Simulation summary

Si2GeO6 (space group No. 21), ε_biax = +1.5% in the (100) plane / GGA-PBEsol / theoretical band gap 4.24 eV
orthorhombic perovskite BaTiO3, -1.5% [001] uniaxial strain / GGA-PBEsol / theoretical smallest direct gap 2.333 eV; vs experimental value: unstrained BaTiO3 (tetragonal, P4mm): smallest direct gap = 3.05 eV (single crystal, 298 K, from k^2 extrapolation, optical absorption edge)
Sb2SeTe2, 2D slab, ε_biax = +2% in plane / GGA-PBE / mean distance to the nearest neighbour 2.995 Å / height between the outermost atoms 7.143 Å / shortest distance from Te to its first shell of neighbours 3.027 Å / longest distance from Te to its first shell of neighbours 3.201 Å
MoSTe (space group No. 160), ε_biax = -1.2% in the (0001) plane / vdW-DF-cx / lowest optical phonon at the zone centre (negative if imaginary) 160.7 cm⁻¹
Ge4SiC3 (space group P3m1) / DFT-LDA / density of states within about 0.2 eV of the Fermi level 0.222 states/eV per atom
NaMnAs (space group P4/nmm), +2.25% shear strain between [110] and [001] / GGA-PBE / net magnetic moment 0.00 μB/atom
Na2Mn2AsSb (space group No. 99), ε_biax = -2.25% in the (001) plane / PET-OMat-S (machine-learned potential) (remark: doubtful: it relaxed to a cell whose proportions differ from the given one's by over 8%) / volume 19.9 Å³/atom
lanthanum lutetium niobium oxide LaLu2NbO7 (space group No. 63) / GGA-PBE / formation energy -3.41 eV/atom
Hf4ZrC5 (space group R-3m) / PET-OMat-S (machine-learned potential) / volume 12.6 Å³/atom
orthorhombic LaYO3 (space group No. 62) / r2SCAN meta-GGA (remark: doubtful) / mean electron effective mass 2.35 m_e
indium aluminum oxide InAlO3 (space group No. 194) / GGA-PBEsol / bulk modulus 197 GPa
titanium mercury lead carbide Ti4HgPbC2 (space group No. 187), ε_biax = -0.5% in the (11-20) plane / GGA-PBEsol / lattice constant a 3.126 Å / lattice constant c 13.81 Å / density 8.822 g/cm³ / mean distance to the nearest neighbour 2.325 Å / shortest distance from Pb to its first shell of neighbours 2.989 Å / longest distance from Pb to its first shell of neighbours 3.144 Å
Zn4TeSe3 (space group P-43m) / Stillinger-Weber (force field) / lowest optical phonon at the zone centre (negative if imaginary) 106.6 cm⁻¹
lithium calcium phosphide LiCaP (space group No. 189) / r2SCAN+rVV10 / mean electron effective mass 0.39 m_e
Ba2AuSbS4 (space group No. 47), at a pressure of 1.5 GPa / PET-OMat-S (machine-learned potential) (remark: doubtful: it relaxed to a cell whose proportions differ from the given one's by over 8%) / volume 28.6 Å³/atom
lanthanum ruthenium aluminum oxide La2RuAlO6 (space group No. 87) / r2SCAN meta-GGA (remark: doubtful: it includes the strain energy of another functional's geometry) / formation energy -3.02 eV/atom